Calculations on the reaction Ru(CO)3(tmm·H)* + H2 → RuH(CO)3* + tmm·H2 on methylated amorphous SiO2 (a model of SiOCH), with 2.8 Si-CH3 and 1.4 OH per nm², carrying the product of O-H* + Ru(tmm)(CO)3 → O-Ru(CO)3(tmm·H)* (in-plane cell area 1.45 nm², pressure of the gas 10 Pa) with transition-state theory on HSE06-D3(BJ)//r2SCAN+rVV10 (remark: not checked against measurements; one patch of a glass that a learned potential made; the precursor's own reaction is doubtful; the slab may have a lower form) yield a base-10 logarithm of the per-site net rate in s⁻¹ at 150 °C, assuming no competing reactions of -10.1, a base-10 logarithm of the per-site net rate in s⁻¹ at 250 °C, assuming no competing reactions of -7.7, a base-10 logarithm of the per-site net rate in s⁻¹ at 350 °C, assuming no competing reactions of -6.0 and a base-10 logarithm of the per-site net rate in s⁻¹ at 450 °C, assuming no competing reactions of -4.8.

Calculations on the reaction Ru(dmbd)(CO)2* + H2 → Ru(dmbd)(CO)2(H2) (which leaves the surface) on a-Al2O3 substrate with 7.2 OH per nm² after the Ru(DMBD)(CO)3 precursor has reacted to give surface-bound Ru(DMBD)(CO)2 and free CO (in-plane cell area 1.11 nm², pressure of the gas 10 Pa) with transition-state theory on ωB97M-V//r2SCAN+rVV10 (remark: not checked against measurements; one patch of a glass that a learned potential made; the slab has a lower form) yield a base-10 logarithm of the per-site net rate in s⁻¹ at 150 °C, assuming no competing reactions of -3.7, a base-10 logarithm of the per-site net rate in s⁻¹ at 250 °C, assuming no competing reactions of -2.2, a base-10 logarithm of the per-site net rate in s⁻¹ at 350 °C, assuming no competing reactions of -1.2 and a base-10 logarithm of the per-site net rate in s⁻¹ at 450 °C, assuming no competing reactions of -0.4.